Q: What does HSE06 on r2SCAN geometries give for a Ga atom (with a share of the trapped electrons; neighbours O at 1.90, 1.92 and 1.93 Å; nearest metal Ga at 2.42 Å; 1.61 Å from the defect) at an O vacancy with one H 3.6 Å away (charge -1; as H on metal; the missing O was bonded to 2 Ga and 1 Zn; the metals nearest to the vacant site are Ga at 1.5 Å, Ga at 1.6 Å, Zn at 2.1 Å, Ga at 3.2 Å and Ga at 3.2 Å) in a-GaZnO (Ga:Zn = 2:1) (remark: such values missed their lab check; a learned potential made the glass; metals trap two of the electrons; includes a lasting rearrangement of the glass)?
A: The quadrupole coupling C_Q of ⁷¹Ga is -25.0 MHz and the field-gradient asymmetry η is 0.50.

Q: What does LAK on r2SCAN geometries give for a Ga atom (bonded to 4 O; 3.39 Å from the defect) (the higher in coupling of 2 such) at interstitial H (charge -1; as a hydroxyl; nearest metals Ga at 2.4 Å, Ga at 2.6 Å, Ga at 3.0 Å, Ga at 3.4 Å and Ga at 3.4 Å) in non-crystalline Ga$_2$O$_3$ (remark: such values missed their lab check; a learned potential made the glass; metals trap two of the electrons; includes a lasting rearrangement of the glass)?
A: The quadrupole coupling C_Q of ⁷¹Ga is -15.1 MHz.